Computed values

At the rev-vdW-DF2 level, the reaction SiH3CH3* → CH3* + SiH3* on Si-terminated NbSi2(10-12) precovered with 16.9 Nb per nm² (1.53 nm² cell) (remark: this method missed its lab check on clean surfaces' barriers; the surface itself rearranges; the layer rearranges into a lower form than its reference; an adsorbed state may be short-lived; the layer is metastable; only an estimate, as no saddle converged) shows a reverse barrier referenced to the products adsorbed separately of 0.87 eV.